* K2NiO2 (potassium nickel oxide), slab cut parallel to the (110) plane, about 11 Å thick, with manganese in place of the outermost nickel: GGA-PBEsol mean distance to the closest neighbouring atom 2.070 Å, out-of-plane distance between the outermost atoms 8.529 Å, distance from a substituted site to the nearest host atom in the film 1.774 Å
* Nb4Ni (Fmmm), (010) surface, 6.4 Å film: r²SCAN mean distance to the closest neighbouring atom 2.690 Å, slab thickness between the outermost nuclei 4.459 Å, minimum atomic pair distance r_min 2.476 Å
* AuSnAs (gold tin arsenide) (C2, No. 5), (100) surface plane, slab thickness = 13.3 Å: r²SCAN mean distance to the closest neighbouring atom 2.551 Å, slab thickness between the outermost nuclei 11.71 Å, minimum atomic pair distance r_min 2.467 Å
* NiCuTe, (001) film, about 12 Å thick (on the ordered crystal's own axes), with Fe for the outermost Cu: GGA-PBEsol mean distance to the closest neighbouring atom 2.519 Å, out-of-plane distance between the outermost atoms 9.386 Å, distance from a substituted site to the nearest host atom in the film 2.444 Å
* Fe-Pt-Ni compound FePtNi, slab cut parallel to the (100) plane, roughly 8 angstroms thick, using the ordered phase's crystallographic axes, outermost iron atoms replaced by cobalt: GGA-PBEsol mean distance to the closest neighbouring atom 2.513 Å, out-of-plane distance between the outermost atoms 6.357 Å, distance from a substituted site to the nearest host atom in the film 2.469 Å
* rhombohedral lead zirconium oxide (R3c, No. 161): HSE06 (remark: doubtful: two programs disagree under PBEsol) mean distance to the closest neighbouring atom 2.110 Å
* TiEuO3Cl, slab cut parallel to the (100) plane, about 9 Å thick, with selenium in place of the outermost oxygen: GGA-PBEsol mean distance to the closest neighbouring atom 2.130 Å, out-of-plane distance between the outermost atoms 11.13 Å, distance from a substituted site to the nearest host atom in the film 2.760 Å
* Ir8Rh (I4/mmm), (100) surface, 8.1 Å film: r²SCAN mean distance to the closest neighbouring atom 2.596 Å, slab thickness between the outermost nuclei 6.522 Å, minimum atomic pair distance r_min 2.572 Å
* Hf-Pd-Cu compound HfPd2Cu (P4/mmm, No. 123), (110) surface plane, slab thickness = 9.4 Å: r²SCAN mean distance to the closest neighbouring atom 2.658 Å, slab thickness between the outermost nuclei 7.195 Å, minimum atomic pair distance r_min 2.629 Å
* AuAg4In (P3m1), (11-20) surface, 8.9 Å film: r²SCAN mean distance to the closest neighbouring atom 2.815 Å, slab thickness between the outermost nuclei 8.466 Å, minimum atomic pair distance r_min 2.772 Å
* chalcopyrite zinc tin nitride, (110) surface plane, slab thickness = 6.7 Å: HSE06 mean distance to the closest neighbouring atom 1.979 Å, slab thickness between the outermost nuclei 5.199 Å, minimum atomic pair distance r_min 1.907 Å
* barium hexafluorozirconate (Cmme, No. 67), (110) surface plane, slab thickness = 6.3 Å: HSE06 mean distance to the closest neighbouring atom 2.114 Å, slab thickness between the outermost nuclei 5.442 Å, minimum atomic pair distance r_min 2.009 Å
* ZnHgSeTe (Pmn21, No. 31), (100) surface plane, slab thickness = 8.5 Å: r²SCAN mean distance to the closest neighbouring atom 2.534 Å, slab thickness between the outermost nuclei 7.309 Å, minimum atomic pair distance r_min 2.394 Å
* Mg-La-Y compound MgLaY (I4mm, No. 107), (100) surface plane, slab thickness = 9.4 Å: r²SCAN mean distance to the closest neighbouring atom 3.301 Å, slab thickness between the outermost nuclei 8.106 Å, minimum atomic pair distance r_min 3.202 Å
* Nb-Ni compound Nb2Ni (I4/mcm, No. 140), (100) surface plane, slab thickness = 12.3 Å: r²SCAN mean distance to the closest neighbouring atom 2.540 Å, slab thickness between the outermost nuclei 10.73 Å, minimum atomic pair distance r_min 2.427 Å
* Ba2Cu3O5 (barium copper oxide) (Cmmm, No. 65), (100) surface plane, slab thickness = 4.0 Å: r²SCAN mean distance to the closest neighbouring atom 2.006 Å, slab thickness between the outermost nuclei 3.202 Å, minimum atomic pair distance r_min 1.826 Å